Computed values

orthorhombic intermetallic SrAg₂ (No. 74) by DFT-r2SCAN → bare Drude plasma energy 4.56 eV, minimum unscreened plasma energy over polarizations 4.10 eV, lowest plasmon frequency 7.46 eV, localised surface plasmon Q factor (−ε1/ε2) for 633 nm light 0.66, solar absorptance at zero transmittance 34 %, T_vis of a 10 nm film 34 %